DFT results

optB88-vdW//r2SCAN+rVV10 predicts that the reaction Si-H* + aniline → Si-NHPh* + H2 on β-Si3N4(0001) with 6.0 Si-H and 6.0 NH per nm² (1.50 nm² cell) (remark: not checked against measurements) has an energy change of reaction from isolated reactants to adsorbed products of -0.81 eV, a net reaction energy with reactants and products at infinite separation of -0.70 eV and a by-product desorption energy of 0.12 eV. rev-vdW-DF2 predicts that NO adsorbed on Ru(0001) precovered with 1 ML H in fcc hollows (adsorbed without dissociation, 0.99/nm²) (remark: not checked against measurements; a bond of the surface opens) has an E$_{ad}$ (negative values indicate attraction to the surface) of -1.42 eV.